DFT results

r²SCAN+rVV10 predicts that an isolated TiO2(112) slab of 2 cation layers cleaved from bulk anatase (I41/amd) (pristine surface) (remark: not checked against measurements; the film left that phase as it relaxed, and what it became depends on the search) has a mean bond length of O bound to 2 cations (at the surface) of 1.81 Å, a mean Bader charge of O bound to 2 cations (at the surface) of -1.06 e, a mean bond length of O bound to 3 cations (at the surface) of 1.99 Å and a mean Bader charge of O bound to 3 cations (at the surface) of -1.19 e. r²SCAN+rVV10 gives a free-standing (110) slab of monoclinic (P21/c) HfO2 with 7 cation layers (pristine surface) (remark: not checked against measurements) a mean bond length of O bound to 2 cations (at the face with the higher vacuum level) of 2.01 Å, a mean Bader charge of O bound to 2 cations (at the face with the higher vacuum level) of -1.26 e, a mean bond length of O bound to 3 cations (at the face with the higher vacuum level) of 2.16 Å and a mean Bader charge of O bound to 3 cations (at the face with the higher vacuum level) of -1.34 e. r²SCAN+rVV10 gives a free-standing (001) slab of monoclinic (P21/c) ZrO2 with 5 cation layers (pristine surface) (remark: not checked against measurements) a mean bond length of O bound to 2 cations (at the surface) of 2.04 Å, a mean Bader charge of O bound to 2 cations (at the surface) of -1.27 e, a mean bond length of O bound to 3 cations (at the surface) of 2.07 Å, a mean Bader charge of O bound to 3 cations (at the surface) of -1.29 e, a mean bond length of O bound to 4 cations (at the surface) of 2.26 Å and a mean Bader charge of O bound to 4 cations (at the surface) of -1.37 e. r²SCAN+rVV10 predicts that a vacuum-separated Hf0.5Zr0.5O2 (011) slab containing 8 cation planes and constructed from the non-centrosymmetric orthorhombic structure (space group Pca2_1) (polar axis c, Hf and Zr in alternate planes, at -1.5% biaxial strain, with 1 × (OH⁻ added on the positive face and H⁺ added on the negative face) per 36 Å² cell) (remark: not checked against measurements) has a mean bond length of O bound to 2 cations (at the polarization's positive face) of 1.98 Å, a mean Bader charge of O bound to 2 cations (at the polarization's positive face) of -1.25 e, a mean bond length of O bound to 3 cations (at the polarization's positive face) of 2.09 Å, a mean Bader charge of O bound to 3 cations (at the polarization's positive face) of -1.29 e, a mean bond length of OH bound to 1 cation (at the polarization's positive face) of 1.95 Å and a mean Bader charge of OH bound to 1 cation (at the polarization's positive face) of -0.65 e. r²SCAN+rVV10 predicts that the 4-cation-layer rutile (P42/mnm) SnO2(101) slab in vacuum (pristine surface) (remark: not checked against measurements) has a mean bond length of O bound to 2 cations (at the surface) of 1.99 Å, a mean Bader charge of O bound to 2 cations (at the surface) of -1.20 e, a mean bond length of O bound to 3 cations (at the surface) of 2.12 Å and a mean Bader charge of O bound to 3 cations (at the surface) of -1.26 e. r²SCAN+rVV10 gives the 12-cation-layer α-Al2O3(10-10) slab (corundum, R-3c) in vacuum (Miller indices referred to a 4.8 × 4.8 × 13.0 Å cell, under +2% biaxial strain, clean surfaces) (remark: not checked against measurements) a mean bond length of O bound to 2 cations (at the surface) of 1.74 Å, a mean Bader charge of O bound to 2 cations (at the surface) of -1.62 e, a mean bond length of O bound to 3 cations (at the surface) of 1.87 Å, a mean Bader charge of O bound to 3 cations (at the surface) of -1.64 e, a mean bond length of O bound to 4 cations (at the surface) of 1.91 Å and a mean Bader charge of O bound to 4 cations (at the surface) of -1.69 e. r²SCAN+rVV10 gives an unsupported slab model of β-Ga2O3(001) built from 3 cation layers of the C2/m crystal (indices in the a, b, c = 12.2, 3.0, 5.8 Å setting, adsorbate-free) (remark: not checked against measurements; it may have no barrier to the lower form; only metastable) a mean bond length of O bound to 2 cations (at the face with the higher vacuum level) of 1.80 Å, a mean Bader charge of O bound to 2 cations (at the face with the higher vacuum level) of -1.21 e, a mean bond length of O bound to 3 cations (at the face with the higher vacuum level) of 1.88 Å and a mean Bader charge of O bound to 3 cations (at the face with the higher vacuum level) of -1.30 e.